Computed values

formula  case  theory  remark  surface energy (mean of both faces, relative to the crystal and free H2O at 0 K) [J/m2]  energy change from the bare film (per H2O taken up, negative if favorable) [eV]
m-HfO<sub>2</sub> (111) slab in vacuum (P21/c, 5 cation layers)  after adsorption of 5 H<sub>2</sub>O per 49 Å² on each of the two surfaces  r2SCAN on r2SCAN+rVV10 geometries  the same calculation in r2SCAN+rVV10 missed its lab check  -0.4  -1.167